MgZnSn4O10 [Amm2, no. 38], N incorporated on the O sublattice (next to 3 Sn and 1 Zn), N doping level: 10% by WC => calculated highest occupied to lowest unoccupied eigenvalue gap 0.340 eV
SnPtS2Se2 [Pm, no. 6], P incorporated on the Se sublattice (next to 2 Pt and 1 Sn), substitution level 1/8 by PBE+D3(BJ) => calculated highest occupied to lowest unoccupied eigenvalue gap 0.000 eV
In6P4SbAs [P2, no. 3], Pb incorporated on the In sublattice (next to 1 As, 2 P and 1 Sb), substitution level 1/12 by LDA => calculated highest occupied to lowest unoccupied eigenvalue gap 0.000 eV
Ge5SiN8 [I-4], Bi substituting for Ge (site 2 of 2), 1 in 10 by LDA => calculated highest occupied to lowest unoccupied eigenvalue gap 0.000 eV
In5P3Sb2 [Cm, no. 8], neutral In vacancy (site 4 of 5), 30 atoms/cell by PW91 => calculated highest occupied to lowest unoccupied eigenvalue gap 0.000 eV
PdSeS [P2_1/c, no. 14] by mBJ => calculated highest occupied to lowest unoccupied eigenvalue gap 0.021 eV
K4PtGeF12 [P-3m1, no. 164], neutral H interstitial, 36 atoms/cell by PBE0@PBE => calculated highest occupied to lowest unoccupied eigenvalue gap 3.652 eV, net magnetic moment of the simulation cell (spin only) 1 μ_B, largest atomic spin magnetic moment 0.649 μ_B
ScN [I4/mmm, no. 139], Ge incorporated on the N sublattice, biaxial ε∥ = -3% on (001), 12.5% Ge by PBE => calculated highest occupied to lowest unoccupied eigenvalue gap 0.000 eV
Cs3AlO3 [P21/c], P substituting for O (site 2 of 3), 1 in 12 by HSE06@PBE => calculated highest occupied to lowest unoccupied eigenvalue gap 1.546 eV, net magnetic moment of the simulation cell (spin only) 1 μ_B, largest atomic spin magnetic moment 0.259 μ_B
Ge2Si7C3 [Cm, no. 8] by GFN1-xTB (tight binding) => calculated highest occupied to lowest unoccupied eigenvalue gap 0.000 eV
Ga2AlSb3 [Cm, no. 8], Te incorporated on the Sb sublattice (site 3 of 6), Te doping level: 16.7% by SCAN => calculated highest occupied to lowest unoccupied eigenvalue gap 0.000 eV
In2Ga2Se3Te [P3m1, no. 156], Si incorporated on the Ga sublattice (next to 1 In and 3 Se), substitution level 1/8 by PBE0 => calculated highest occupied to lowest unoccupied eigenvalue gap 0.000 eV
C, B substituting for C in a sheet, 1.85% B by PBE => calculated highest occupied to lowest unoccupied eigenvalue gap 0.000 eV
CsHClF [Ima2, no. 46], O incorporated on the Cl sublattice, substitution level 1/8 by HSE06@PBE => calculated highest occupied to lowest unoccupied eigenvalue gap 3.610 eV, net magnetic moment of the simulation cell (spin only) 1 μ_B, largest atomic spin magnetic moment 0.442 μ_B
HgZnO2 [P3m1] by PBE => calculated highest occupied to lowest unoccupied eigenvalue gap 0.000 eV
PbCdSTe [R3m, no. 160], As incorporated on the Te sublattice, As doping level: 14.3% by PBEsol => calculated highest occupied to lowest unoccupied eigenvalue gap 0.000 eV
In2Ga2SSe3 [P3m1, no. 156], Zn incorporated on the Ga sublattice (site 2 of 2), substitution level 1/8 by PBE+D3 => calculated highest occupied to lowest unoccupied eigenvalue gap 0.000 eV
SnSi4Ge5 [Cm], neutral Si vacancy (site 1 of 2), 30-atom cell by GFN1-xTB (tight binding) => calculated highest occupied to lowest unoccupied eigenvalue gap 0.000 eV
YSc2In2N5 [Immm], Si substituting for N (next to 2 In and 4 Sc), 4% Si by PBE0 => calculated highest occupied to lowest unoccupied eigenvalue gap 1.495 eV, net magnetic moment of the simulation cell (spin only) 1 μ_B, largest atomic spin magnetic moment 0.251 μ_B
Ca2AsCl [P3m1], neutral Ca vacancy (4-fold site), under +1.5% of biaxial strain in the (0001) plane (on the ordered crystal's own axes), 36-atom cell by HSEsol => calculated highest occupied to lowest unoccupied eigenvalue gap 0.839 eV, largest atomic spin magnetic moment 0.244 μ_B
BaAg2SnSe4 [I222, no. 23] by B3LYP => calculated highest occupied to lowest unoccupied eigenvalue gap 1.475 eV
Ge2Si5 [Imm2, no. 44], neutral Cu interstitial, 28 atoms/cell by HSE06 => calculated highest occupied to lowest unoccupied eigenvalue gap 0.000 eV
ZrSiS [P4/nmm, no. 129] by HSE06 => calculated highest occupied to lowest unoccupied eigenvalue gap 0.000 eV
Sn2Ge7Si [Cm, no. 8], neutral Ge vacancy (site 6 of 7), 30 atoms/cell by PBEsol => calculated highest occupied to lowest unoccupied eigenvalue gap 0.000 eV
TaIrTe4, Nb substituting for Ta in a sheet, 16.7% Nb by PBEsol (remark: doubtful: the k-points may have missed a band edge, or a crossing of bands) => calculated highest occupied to lowest unoccupied eigenvalue gap 0.121 eV
Mo4S3Te5 [P3m1, no. 156], neutral H interstitial, 36 atoms/cell by PBE => calculated highest occupied to lowest unoccupied eigenvalue gap 0.000 eV
In2PAs [R3m, no. 160], Si incorporated on the In sublattice (next to 1 As and 3 P), substitution level 1/14 by PBEsol+D3(BJ) => calculated highest occupied to lowest unoccupied eigenvalue gap 0.000 eV
SnSi4C5 [R3m, no. 160], Ga incorporated on the Si sublattice (site 2 of 4), substitution level 1/12 by PBEsol => calculated highest occupied to lowest unoccupied eigenvalue gap 0.000 eV
Al5PAs3Sb [Imm2, no. 44], neutral Al interstitial, 30 atoms/cell by LDA => calculated highest occupied to lowest unoccupied eigenvalue gap 0.000 eV
Ga2AlN3 [P3m1, no. 156], neutral N interstitial, 36 atoms/cell by HSE06@PBE => calculated highest occupied to lowest unoccupied eigenvalue gap 1.964 eV, net magnetic moment of the simulation cell (spin only) 1 μ_B, largest atomic spin magnetic moment 0.223 μ_B
Ge2N2O [Cmc2_1, no. 36], neutral Ge vacancy, 30 atoms/cell by HSE06@PBE => calculated highest occupied to lowest unoccupied eigenvalue gap 1.800 eV, net magnetic moment of the simulation cell (spin only) 4 μ_B, largest atomic spin magnetic moment 0.436 μ_B
InN [F-43m], S substituting for N, 1 in 16 by PBE => calculated highest occupied to lowest unoccupied eigenvalue gap 0.000 eV